Computed values

CrInCuS$_4$ (Imma), Ag$_\text{Cu}$ defect, 1 of 4 replaced by TM => density of states within about 0.4 eV of the Fermi level 0.558 states/eV per atom, spin polarisation near the Fermi level 44.40 %, net spin moment of the cell 8.445 μB, largest spin moment on one atom 2.771 μB
Ga$_6$Mg$_2$Ba (Immm), K$_\text{Ba}$ defect, 1 of 4 replaced by DFT-PBEsol => density of states within about 0.4 eV of the Fermi level 0.340 states/eV per atom
Ni$_3$Ru$_5$ (P-6m2), Ag$_\text{Ru}$ defect (site 2 of 3), 20% Ag-doped by vdW-DF-cx => density of states within about 0.4 eV of the Fermi level 1.280 states/eV per atom
AgPd$_2$La$_3$ (R-3c), Ag$_\text{Pd}$ (q = 0) defect, supercell of 24 atoms by r2SCAN+D3(BJ)-ATM => density of states within about 0.4 eV of the Fermi level 0.881 states/eV per atom
Pt$_5$Zr$_3$ (P4/mmm), Ti$_\text{Zr}$ defect (14-fold site), 1 of 12 replaced by DFT-PBEsol => density of states within about 0.4 eV of the Fermi level 0.481 states/eV per atom
Ti$_2$LaSrO$_6$ (I-42m), V$_\text{La}$ (q = 0) defect, supercell of 40 atoms by DFT-HSE06 (remark: doubtful: the average over energy may be far from the value at the Fermi level itself, and can even change the other way) => density of states within about 0.4 eV of the Fermi level 0.152 states/eV per atom
Ni$_4$ScMg (F-43m) by vdW-DF-C09 => density of states within about 0.4 eV of the Fermi level 0.839 states/eV per atom
ZrHfCa$_2$Sb$_4$ (P2/m) by DFT-HSE06 => density of states within about 0.4 eV of the Fermi level 0.161 states/eV per atom
InPd$_3$ (Pm-3m), Sb$_\text{Pd}$ defect, 1 of 24 replaced by DFT-HSE06 => density of states within about 0.4 eV of the Fermi level 0.278 states/eV per atom
MoN (P3m1), La substituting for Mo, 1 in 18 by HSEsol => density of states within about 0.4 eV of the Fermi level 0.338 states/eV per atom
Al$_3$Cu$_2$ (P-3m1), Ta$_\text{Cu}$ defect, 1 of 18 replaced by DFT-PBEsol => density of states within about 0.4 eV of the Fermi level 0.284 states/eV per atom
Al$_4$Cu (I4/mmm), Ge$_\text{Al}$ defect (next to 12 Al), 1 of 20 replaced by AM05 => density of states within about 0.4 eV of the Fermi level 0.330 states/eV per atom
Y$_2$SiSe (P4/mmm) by MS-B86bl => density of states within about 0.4 eV of the Fermi level 0.225 states/eV per atom
4H-NbSe$_2$ (P-6m2), Sn$_\text{Nb}$ defect (site 1 of 3), 1 of 16 replaced by HSE06+D3(BJ) (remark: doubtful: the cells may differ in a second way, such as a distortion that only some of them made, so their differences needn't come from the stated change) => density of states within about 0.4 eV of the Fermi level 0.448 states/eV per atom
Zn$_7$Ru$_9$Sb$_8$ (Fm-3m), As$_\text{Sb}$ defect (4-fold site), 1 of 8 replaced by DFT-HSE06 => density of states within about 0.4 eV of the Fermi level 0.406 states/eV per atom
Ni9ZnSb2 (P4/mmm), Ga substituting for Zn, 1 in 4 by DFT-r2SCAN => density of states within about 0.4 eV of the Fermi level 0.602 states/eV per atom, spin polarisation near the Fermi level -16.34 %, net spin moment of the cell 3.024 μB, largest spin moment on one atom 0.413 μB